titanium at the Σ5 [001](310) symmetrical tilt grain boundary in fcc iridium (substitutional at Ir site, 4.28 solute atoms/nm²) was studied in r2SCAN, where its shortest Ti-Ir distance equals 2.59 Å, its Bader charge of the Ti solute equals 1.63 e and its expansion normal to the boundary, relative to the clean one equals -0.01 Å.